Relaxed structures from a DFT study of Fe on Ge's site at the 90° Shockley partial in Ge (Fd-3m)

They can include metastable forms and reference structures, such as a clean host or a free molecule. Learned potentials proposed many of the starting structures, and made any amorphous part.

The defect in the dipole's cell (FeGe575, charge -1, net moment 3 μB), relaxed in r2SCAN:
576
Lattice="19.6782 -19.7375 0.0104 21.9969 19.7375 -0.0297 0 0 16.0607" pbc="T T T"
Ge 20.491 -16.856 0.008
Ge 22.774 -16.017 0.01
Ge 22.689 -13.558 0.009
Ge 18.031 -12.751 0.009
Ge 24.969 -12.69 0.008
Ge 11.004 -10.305 0.015
Ge 18.016 -10.28 0.008
Ge 24.951 -10.247 0.006
Ge 20.341 -9.454 0.008
Ge 20.385 -6.99 0.009
Ge 27.284 -6.985 0.002
Ge 15.737 -6.163 0.003
Ge 22.712 -6.159 0.006
Ge 29.59 -6.188 0.026
Ge 8.613 -6.143 0.008
Ge 15.845 -3.693 0.005
Ge 22.835 -3.698 0.007
Ge 29.654 -3.744 0.042
Ge 3.823 -2.875 0.016
Ge 18.221 -2.882 0.005
Ge 25.171 -2.864 -0.001
Ge 18.541 -0.43 0.013
Ge 1.114 0.415 0.02
Ge 20.879 0.415 -0.005
Ge 28.196 2.838 -0.01
Ge 7.668 2.919 -0.005
Ge 21.16 2.869 0.006
Ge 14.358 3.016 0.019
Ge 30.601 3.596 0.002
Ge 23.506 3.701 0.006
Ge 37.773 3.675 -0.019
Ge 16.662 3.758 0.006
Ge 30.633 6.09 0.022
Ge 16.722 6.194 0.006
Ge 23.612 6.163 0.003
Ge 32.981 6.925 -0.014
Ge 19.027 7.001 0
Ge 25.953 6.977 0.006
Ge 19.048 9.449 -0.001
Ge 25.982 9.446 -0.001
Ge 12.157 9.457 -0.014
Ge 14.459 10.245 0.02
Ge 21.35 10.28 -0.008
Ge 28.315 10.264 0.007
Ge 14.434 12.675 0.048
Ge 21.313 12.738 -0.014
Ge 28.289 12.742 -0.007
Ge 16.717 13.501 -0.022
Ge 23.617 13.565 -0.015
Ge 23.517 16.025 -0.02
Ge 31.942 -2.929 0.131
Ge 3.483 -0.412 0.077
Ge 7.946 0.45 0.072
Ge 13.93 0.638 0.278
Ge 32.514 -0.552 0.667
Ge 11.607 0.646 1.308
Ge 34.779 -0.638 1.756
Ge 11.04 2.999 1.843
Ge 12.202 -6.085 1.942
Ge 12.239 -3.579 1.876
Ge 39.312 0.407 1.936
Ge 8.713 7.07 1.939
Ge 17.018 -16.863 2.003
Ge 19.317 -16.022 2.014
Ge 19.221 -13.564 2.013
Ge 26.12 -13.525 1.999
Ge 14.491 -12.806 2.013
Ge 21.526 -12.735 2.013
Ge 14.499 -10.307 2.008
Ge 21.501 -10.277 2.012
Ge 28.378 -10.246 1.984
Ge 16.839 -9.469 2.018
Ge 30.693 -9.495 2.005
Ge 9.838 -9.438 2.023
Ge 23.805 -9.438 2.014
Ge 30.694 -7.076 2.014
Ge 16.882 -6.987 2.022
Ge 23.842 -6.985 2.015
Ge 9.846 -6.927 2.011
Ge 19.229 -6.172 2.019
Ge 26.152 -6.163 2.008
Ge 5.031 -3.685 2.029
Ge 19.345 -3.704 2.023
Ge 26.254 -3.709 2.013
Ge 35.234 -3.022 2.005
Ge 21.697 -2.874 2.013
Ge 28.564 -2.9 2.044
Ge 7.355 -2.825 2.041
Ge 14.687 -2.819 1.99
Ge 21.98 -0.418 2.006
Ge 28.809 -0.434 1.997
Ge 17.504 0.417 2.042
Ge 24.348 0.414 1.967
Ge 4.256 2.889 2.011
Ge 17.723 2.873 2.017
Ge 24.654 2.868 2.011
Ge 34.14 3.512 1.986
Ge 20.045 3.7 2.015
Ge 27.039 3.659 2.012
Ge 6.502 3.77 1.98
Ge 13.271 3.895 2
Ge 34.146 6.037 1.987
Ge 27.123 6.138 2.01
Ge 20.148 6.157 2.008
Ge 13.297 6.3 2.011
Ge 29.484 6.934 2.04
Ge 15.61 7.025 2.014
Ge 22.467 6.993 2.008
Ge 29.503 9.435 2.017
Ge 15.614 9.452 2.021
Ge 22.5 9.455 2.003
Ge 17.905 10.274 2.006
Ge 24.821 10.283 2.002
Ge 17.866 12.717 1.998
Ge 24.794 12.75 1.997
Ge 20.149 13.557 1.993
Ge 27.115 13.585 1.999
Ge 20.044 16.009 1.977
Ge 22.322 16.849 1.981
Ge 21.978 19.309 1.974
Ge 32.979 -6.275 2.088
Ge 32.967 -3.848 2.13
Ge 15.186 -0.388 2.088
Ge 4.659 0.437 2.083
Ge 31.675 2.756 2.09
Ge 7.076 -0.355 2.195
Ge 31.111 0.331 2.429
Ge 11.746 -0.358 3.614
Ge 35.793 0.355 3.811
Ge 11.135 -2.766 3.911
Ge 38.187 -0.437 3.926
Ge 9.882 3.854 3.863
Ge 9.87 6.278 3.922
Ge 20.496 -16.851 4.022
Ge 22.778 -16.011 4.028
Ge 15.72 -13.587 4.015
Ge 22.682 -13.56 4.022
Ge 18.041 -12.753 4.02
Ge 24.971 -12.728 4.017
Ge 11.006 -10.306 4.026
Ge 18.021 -10.286 4.02
Ge 24.938 -10.284 4.017
Ge 20.343 -9.461 4.021
Ge 27.232 -9.464 4
Ge 13.335 -9.432 4.007
Ge 20.384 -6.999 4.022
Ge 27.24 -7.036 4.013
Ge 13.356 -6.926 3.985
Ge 29.55 -6.302 4.014
Ge 22.704 -6.165 4.021
Ge 8.684 -6.053 4.03
Ge 15.72 -6.134 4.028
Ge 29.578 -3.896 4.027
Ge 36.344 -3.783 4.032
Ge 15.8 -3.651 4.037
Ge 22.815 -3.707 4.021
Ge 8.671 -3.531 4.023
Ge 3.795 -2.882 4.024
Ge 18.198 -2.867 4.034
Ge 25.137 -2.881 4.017
Ge 3.455 -0.42 4.025
Ge 25.364 -0.423 4.011
Ge 1.119 0.422 3.992
Ge 20.883 0.414 4.048
Ge 27.678 0.382 3.981
Ge 28.163 2.818 4.05
Ge 35.477 2.822 3.963
Ge 14.294 2.905 3.985
Ge 21.165 2.87 4.024
Ge 7.615 3.018 4.014
Ge 16.61 3.7 4.02
Ge 23.51 3.702 4.017
Ge 37.798 3.681 3.98
Ge 16.702 6.152 4.017
Ge 23.619 6.169 4.014
Ge 32.994 6.921 4.006
Ge 19.011 6.975 4.014
Ge 25.962 6.989 4.011
Ge 12.159 7.068 4.017
Ge 19.04 9.427 4.008
Ge 12.155 9.486 4.022
Ge 25.999 9.468 4.008
Ge 14.47 10.237 4.034
Ge 21.34 10.269 4.01
Ge 28.337 10.306 4.013
Ge 21.306 12.727 4
Ge 28.335 12.801 4.004
Ge 16.727 13.514 4.019
Ge 23.606 13.557 4
Ge 23.499 16.015 3.989
Ge 18.905 16.846 3.99
Ge 18.512 -0.414 4.094
Ge 14.044 0.442 4.069
Ge 30.605 3.578 4.135
Ge 30.638 6.084 4.077
Ge 14.456 12.659 4.058
Ge 31.81 -3.003 4.155
Ge 8.042 0.629 4.3
Ge 31.234 -0.657 4.715
Ge 10.354 0.639 5.342
Ge 28.936 -0.639 5.793
Ge 34.925 -0.451 5.923
Ge 39.352 0.411 5.936
Ge 10.917 2.981 5.872
Ge 17.007 -16.864 6.026
Ge 19.31 -16.03 6.032
Ge 19.217 -13.569 6.033
Ge 26.116 -13.51 6.04
Ge 14.549 -12.745 6.025
Ge 21.522 -12.743 6.033
Ge 14.527 -10.266 6.013
Ge 21.492 -10.286 6.032
Ge 28.384 -10.258 6.003
Ge 23.796 -9.457 6.025
Ge 30.685 -9.463 6.037
Ge 9.838 -9.442 6.035
Ge 16.861 -9.449 6.026
Ge 16.898 -6.979 6.025
Ge 23.823 -7.009 6.03
Ge 30.685 -7.042 6.043
Ge 9.846 -6.936 6.033
Ge 19.241 -6.168 6.029
Ge 26.129 -6.202 6.022
Ge 12.197 -6.091 6.011
Ge 26.193 -3.765 6.029
Ge 5.009 -3.702 6.024
Ge 19.356 -3.707 6.031
Ge 12.228 -3.588 5.987
Ge 28.495 -3.02 6.012
Ge 21.705 -2.874 6.032
Ge 35.179 -2.925 6.01
Ge 7.314 -2.82 6.018
Ge 21.999 -0.421 6.05
Ge 24.331 0.425 6.038
Ge 4.257 2.9 6.027
Ge 17.709 2.867 6.034
Ge 24.637 2.879 6.033
Ge 13.229 3.738 6.001
Ge 20.039 3.692 6.029
Ge 27.008 3.691 6.032
Ge 34.313 3.662 6.016
Ge 6.51 3.792 6.043
Ge 34.226 6.139 6.01
Ge 13.265 6.184 6.009
Ge 20.144 6.154 6.024
Ge 27.108 6.161 6.027
Ge 8.727 7.046 5.958
Ge 15.577 6.973 6.024
Ge 22.466 6.983 6.022
Ge 29.461 6.974 6.046
Ge 15.602 9.409 6.031
Ge 22.497 9.447 6.017
Ge 29.495 9.461 6.026
Ge 17.901 10.237 6.016
Ge 24.818 10.271 6.016
Ge 17.879 12.678 6.008
Ge 24.786 12.739 6.008
Ge 20.153 13.553 6.007
Ge 27.103 13.571 6.008
Ge 20.066 16.012 5.998
Ge 22.342 16.853 6.002
Ge 22.034 19.32 5.979
Ge 32.988 -6.279 6.069
Ge 32.965 -3.859 6.105
Ge 14.645 -2.817 6.072
Ge 6.79 -0.382 6.127
Ge 4.479 0.432 6.064
Ge 17.341 0.422 6.109
Ge 31.988 2.804 6.122
Ge 14.909 -0.35 6.21
Ge 32.651 0.391 6.362
Ge 10.224 -0.39 7.622
Ge 10.853 -2.802 7.917
Ge 27.96 0.353 7.893
Ge 36.037 0.376 7.92
Ge 9.884 3.841 7.914
Ge 20.488 -16.855 8.047
Ge 22.772 -16.018 8.045
Ge 15.728 -13.569 8.041
Ge 22.687 -13.56 8.042
Ge 18.047 -12.74 8.044
Ge 24.968 -12.693 8.04
Ge 11.009 -10.296 8.045
Ge 18.022 -10.271 8.041
Ge 24.947 -10.25 8.037
Ge 13.347 -9.455 8.024
Ge 20.345 -9.45 8.041
Ge 27.25 -9.432 8.011
Ge 13.384 -6.966 8.002
Ge 20.384 -6.987 8.043
Ge 27.276 -6.991 8.029
Ge 15.741 -6.16 8.036
Ge 22.71 -6.16 8.04
Ge 29.585 -6.195 8.049
Ge 8.613 -6.142 8.038
Ge 36.341 -3.804 7.985
Ge 8.528 -3.666 8.027
Ge 15.848 -3.69 8.039
Ge 22.823 -3.698 8.045
Ge 18.226 -2.88 8.043
Ge 25.156 -2.871 8.038
Ge 25.54 -0.426 7.983
Ge 38.339 -0.437 7.976
Ge 28.211 2.823 7.998
Ge 35.516 2.816 8.029
Ge 7.665 2.919 8.026
Ge 21.16 2.868 8.042
Ge 14.356 3.015 8.05
Ge 23.505 3.699 8.044
Ge 37.818 3.701 8.023
Ge 16.661 3.758 8.038
Ge 30.646 6.103 8.034
Ge 16.721 6.193 8.037
Ge 23.611 6.162 8.035
Ge 9.861 6.263 7.968
Ge 32.999 6.935 8.017
Ge 12.16 7.037 8.011
Ge 19.027 7 8.032
Ge 25.951 6.977 8.037
Ge 19.049 9.447 8.03
Ge 25.981 9.447 8.029
Ge 12.158 9.458 8.018
Ge 14.469 10.226 8.036
Ge 21.35 10.281 8.024
Ge 28.312 10.272 8.034
Ge 21.314 12.739 8.019
Ge 28.286 12.748 8.021
Ge 16.731 13.497 8.002
Ge 23.617 13.568 8.019
Ge 23.518 16.028 8.016
Ge 18.905 16.833 8
Ge 29.624 -3.751 8.052
Ge 31.94 -3.013 8.145
Ge 3.823 -2.873 8.051
Ge 3.478 -0.411 8.116
Ge 18.552 -0.429 8.058
Ge 1.107 0.415 8.068
Ge 20.896 0.413 8.051
Ge 7.941 0.45 8.101
Ge 30.622 3.602 8.055
Ge 14.455 12.649 8.051
Ge 13.928 0.637 8.309
Ge 32.529 -0.666 8.589
Ge 11.604 0.646 9.336
Ge 34.782 -0.644 9.743
Ge 12.239 -3.578 9.906
Ge 11.039 2.999 9.873
Ge 26.12 -13.524 10.032
Ge 14.497 -12.8 10.048
Ge 21.528 -12.733 10.048
Ge 14.502 -10.301 10.041
Ge 21.504 -10.274 10.045
Ge 28.377 -10.246 10.016
Ge 30.688 -9.49 10.037
Ge 23.809 -9.435 10.047
Ge 30.689 -7.07 10.045
Ge 23.848 -6.982 10.047
Ge 9.846 -6.926 10.041
Ge 26.159 -6.159 10.039
Ge 12.202 -6.084 9.974
Ge 26.264 -3.704 10.047
Ge 35.243 -3.034 10.008
Ge 14.687 -2.819 10.022
Ge 28.835 -0.44 10.038
Ge 24.431 0.405 10.032
Ge 39.316 0.406 10.036
Ge 4.256 2.889 10.046
Ge 24.672 2.864 10.037
Ge 34.168 3.524 10.031
Ge 27.058 3.646 10.037
Ge 20.044 3.702 10.048
Ge 6.501 3.771 10.012
Ge 13.269 3.895 10.03
Ge 34.154 6.048 10.023
Ge 27.13 6.131 10.032
Ge 20.147 6.159 10.041
Ge 13.297 6.3 10.042
Ge 15.609 7.026 10.045
Ge 22.466 6.994 10.04
Ge 8.712 7.069 9.97
Ge 29.503 9.44 10.036
Ge 22.499 9.456 10.035
Ge 17.905 10.273 10.035
Ge 24.82 10.283 10.034
Ge 17.866 12.715 10.03
Ge 24.793 12.75 10.029
Ge 20.149 13.555 10.027
Ge 27.114 13.585 10.032
Ge 20.044 16.007 10.019
Ge 22.321 16.849 10.022
Ge 21.982 19.309 10.041
Ge 17.019 -16.864 10.059
Ge 19.318 -16.022 10.057
Ge 19.223 -13.563 10.051
Ge 16.842 -9.465 10.052
Ge 9.839 -9.436 10.054
Ge 16.886 -6.984 10.056
Ge 32.998 -6.346 10.09
Ge 19.234 -6.168 10.055
Ge 33.011 -3.944 10.104
Ge 5.03 -3.685 10.063
Ge 19.352 -3.7 10.062
Ge 21.708 -2.871 10.057
Ge 28.58 -2.9 10.071
Ge 7.354 -2.825 10.073
Ge 15.185 -0.387 10.12
Ge 22.032 -0.418 10.056
Ge 4.66 0.437 10.119
Ge 17.502 0.419 10.077
Ge 31.702 2.802 10.132
Ge 17.722 2.876 10.05
Ge 29.485 6.941 10.056
Ge 15.613 9.452 10.052
Ge 7.076 -0.354 10.227
Ge 31.149 0.378 10.25
Ge 11.743 -0.358 11.642
Ge 11.134 -2.766 11.942
Ge 35.615 0.285 11.943
Ge 9.883 3.854 11.893
Ge 24.977 -12.718 12.05
Ge 24.949 -10.27 12.049
Ge 13.333 -9.433 12.039
Ge 27.244 -9.444 12.032
Ge 27.264 -7.008 12.046
Ge 13.356 -6.927 12.017
Ge 38.089 -0.449 11.986
Ge 1.131 0.424 12.04
Ge 35.427 2.777 12.035
Ge 14.293 2.906 12.014
Ge 7.616 3.017 12.045
Ge 23.521 3.699 12.043
Ge 37.758 3.655 12.022
Ge 23.624 6.167 12.041
Ge 9.869 6.277 11.953
Ge 32.99 6.921 12.041
Ge 19.009 6.979 12.045
Ge 25.968 6.983 12.037
Ge 12.158 7.069 12.046
Ge 19.037 9.43 12.04
Ge 26.002 9.463 12.035
Ge 21.339 10.269 12.042
Ge 28.34 10.3 12.041
Ge 21.303 12.726 12.035
Ge 28.337 12.796 12.033
Ge 16.718 13.513 12.046
Ge 23.605 13.554 12.034
Ge 23.497 16.011 12.027
Ge 18.886 16.847 12.025
Ge 20.501 -16.85 12.061
Ge 22.782 -16.007 12.062
Ge 15.702 -13.607 12.054
Ge 22.688 -13.554 12.055
Ge 18.028 -12.763 12.055
Ge 11.006 -10.307 12.056
Ge 18.018 -10.292 12.054
Ge 20.344 -9.461 12.053
Ge 20.393 -6.997 12.055
Ge 29.573 -6.251 12.052
Ge 22.718 -6.157 12.056
Ge 8.684 -6.055 12.06
Ge 15.719 -6.134 12.06
Ge 29.618 -3.825 12.072
Ge 36.325 -3.785 12.062
Ge 15.8 -3.651 12.069
Ge 22.845 -3.698 12.059
Ge 8.671 -3.533 12.053
Ge 31.919 -3.081 12.109
Ge 3.794 -2.885 12.059
Ge 18.198 -2.866 12.066
Ge 25.178 -2.864 12.062
Ge 3.462 -0.422 12.066
Ge 18.517 -0.413 12.123
Ge 25.512 -0.416 12.08
Ge 14.039 0.444 12.098
Ge 20.894 0.414 12.076
Ge 27.893 0.372 12.134
Ge 28.192 2.835 12.077
Ge 21.173 2.87 12.051
Ge 16.607 3.706 12.052
Ge 30.633 6.104 12.087
Ge 16.699 6.158 12.051
Ge 12.152 9.487 12.053
Ge 14.468 10.233 12.068
Ge 14.451 12.651 12.098
Ge 30.596 3.618 12.18
Ge 8.046 0.628 12.33
Ge 31.852 -0.653 12.355
Ge 10.357 0.639 13.374
Ge 10.918 2.981 13.902
Ge 14.511 -10.291 14.044
Ge 28.382 -10.26 14.034
Ge 12.195 -6.093 14.041
Ge 12.226 -3.59 14.017
Ge 35.163 -2.931 14.046
Ge 7.316 -2.822 14.049
Ge 29.319 -0.499 14.004
Ge 34.468 -0.541 13.991
Ge 39.315 0.399 13.961
Ge 13.23 3.74 14.031
Ge 34.179 6.072 14.044
Ge 13.265 6.185 14.039
Ge 8.727 7.046 13.988
Ge 22.469 6.983 14.05
Ge 22.499 9.446 14.046
Ge 17.895 10.242 14.049
Ge 24.821 10.267 14.045
Ge 17.867 12.684 14.042
Ge 24.788 12.734 14.038
Ge 20.144 13.553 14.04
Ge 27.106 13.564 14.039
Ge 20.047 16.011 14.032
Ge 22.329 16.851 14.033
Ge 22.012 19.316 14.007
Ge 16.993 -16.874 14.056
Ge 19.299 -16.032 14.063
Ge 19.215 -13.57 14.064
Ge 26.118 -13.51 14.071
Ge 14.507 -12.782 14.056
Ge 21.523 -12.737 14.063
Ge 21.502 -10.276 14.062
Ge 16.848 -9.463 14.057
Ge 30.68 -9.465 14.066
Ge 9.837 -9.446 14.066
Ge 23.81 -9.437 14.056
Ge 16.893 -6.989 14.054
Ge 23.856 -6.98 14.061
Ge 30.676 -7.045 14.078
Ge 9.845 -6.94 14.063
Ge 32.973 -6.289 14.112
Ge 19.238 -6.173 14.058
Ge 26.17 -6.151 14.056
Ge 5.013 -3.708 14.055
Ge 19.359 -3.709 14.058
Ge 26.293 -3.698 14.063
Ge 21.711 -2.873 14.06
Ge 28.614 -2.88 14.074
Ge 14.641 -2.817 14.101
Ge 22.018 -0.421 14.069
Ge 4.493 0.433 14.095
Ge 17.333 0.424 14.131
Ge 24.36 0.422 14.056
Ge 31.824 2.614 14.123
Ge 4.262 2.9 14.057
Ge 17.709 2.869 14.062
Ge 24.648 2.878 14.06
Ge 34.17 3.57 14.052
Ge 20.041 3.694 14.055
Ge 27.017 3.69 14.063
Ge 6.513 3.793 14.073
Ge 20.145 6.156 14.052
Ge 27.111 6.159 14.056
Ge 15.574 6.981 14.06
Ge 29.466 6.966 14.08
Ge 15.595 9.42 14.073
Ge 29.495 9.453 14.057
Ge 32.959 -3.876 14.162
Ge 6.798 -0.384 14.159
Ge 14.904 -0.35 14.236
Fe 32.042 0.203 14.472
Ge 10.227 -0.39 15.654
Ge 10.854 -2.803 15.947
Ge 35.875 0.329 15.872
Ge 27.944 0.372 15.937
Ge 9.886 3.841 15.944
Ge 27.252 -9.426 16.042
Ge 13.381 -6.971 16.031
Ge 36.315 -3.803 16.03
Ge 25.53 -0.417 16.022
Ge 38.234 -0.442 15.964
Ge 35.458 2.784 16.033
Ge 9.862 6.263 15.998
Ge 12.161 7.036 16.04
Ge 18.88 16.838 16.03
Ge 15.709 -13.59 16.065
Ge 13.341 -9.462 16.053
Ge 8.529 -3.667 16.057
